We ran PET-OMat-S (machine-learned potential) on Mn2CoZn (P4mm) (at 10 GPa) and found that its volume is 11.0 Å³/atom.
We ran PET-OMat-S (machine-learned potential) on LaRhAl4Si2 (P4/mmm) and found that its incompressibility is 95 GPa.
When HfTi2SiC4 (P3m1) is calculated with PBEsol, the elastic Debye temperature θD is 450.6 K.
When cubic Ca-In compound CaIn3 (Pm-3m) is calculated with r2SCAN, the volume is 25.7 Å³/atom.
We ran PBEsol on SrZrCu2 (P4/mmm) and found that its elastic stiffness coefficient c13 is 36.58 GPa, its elastic stiffness coefficient c33 is 132.0 GPa, its elastic stiffness coefficient c44 is 25.29 GPa, its free-carrier plasma energy averaged over all directions is 3.955 eV, its ab-plane unscreened plasma frequency is 4.464 eV and its Drude plasma energy ħω_p along the c axis is 2.662 eV.
When ScBi2SbS6 (P1) is calculated with r2SCAN (remark: doubtful), the electron effective mass m* is 0.70 m_e.
When Cd2Zn3 (P-3m1) is calculated with r2SCAN+SOC, the density of states within about 0.2 eV of the Fermi energy is 0.210 states/eV per atom.
We ran r2SCAN on Pd2Ge (I4/mmm) and found that its volume is 16.4 Å³/atom.
We ran LDA on tetragonal ZnMg4Se2Te3 (I-4m2) and found that its electron effective mass m* is 0.15 m_e.
We ran AM05 on MoPt (Pmma) (+1% uniaxial strain along [001]) (remark: without LO-TO splitting) and found that its highest Γ-point phonon frequency is 223 cm^-1.
When monoclinic K2Li2ThO4 (potassium lithium thorium oxide) (C2/m) is calculated with HSE06, the calculated band gap is 4.45 eV.
When BaCrO3 (Pm-3m) (on the lattice of BaMoO3) is calculated with PBEsol, the net magnetic moment μ is 0.40 Bohr magnetons per atom.
When monoclinic LaAlSeS (Pm) (ε_biax = -0.8% in the (001) plane) is calculated with HSE06 (remark: without LO-TO splitting), the highest Γ-point phonon frequency is 332 cm^-1.
When ZnSe (R3m) is calculated with Stillinger-Weber (force field), the lowest zone-center optical phonon frequency (negative if imaginary) is 52.11 cm^-1.
When MgHg2ZnTe4 (P3m1) is calculated with optB88-vdW, the volume is 34.5 Å³/atom.
When monoclinic Cd4SSe3 (Pm) (ε_biax = -1.6% in the (001) plane) is calculated with r2SCAN, the calculated band gap is 1.16 eV.